First-principles data

LuOBiS2 (space group P4/nmm) was studied in r2SCAN+D3(BJ), where its lattice constant a equals 3.855 Å, its lattice constant c equals 13.93 Å, its mass density equals 7.445 g/cm3, its average nearest-neighbor distance equals 2.441 Å and its avg. interlayer spacing equals 13.93 Å. Within PBE, the point defect Sb_Ge in GeSi5 (space group P2/m) (sublattice concentration 1/4) is found to have a lattice constant a of 6.802 Å, a lattice parameter b of 3.927 Å, a lattice constant c of 9.578 Å, an average of the 4 shortest interatomic distances from the doping site of 2.586 Å and a change in average atomic volume of 1.457 %. Within LDA, aluminum antimonide (space group P3m1) (+2.25% biaxial strain in the (0001) plane) is found to have a lattice constant a of 4.418 Å and a lattice constant c of 7.038 Å. Within PBEsol, TiGe2O6 (space group C2) is found to have a lattice constant a of 9.520 Å, a lattice parameter b of 4.969 Å, a lattice constant c of 5.781 Å, a mass density of 3.512 g/cm3, an average nearest-neighbor distance of 1.769 Å and a β (conventional cell) of 91.33 °.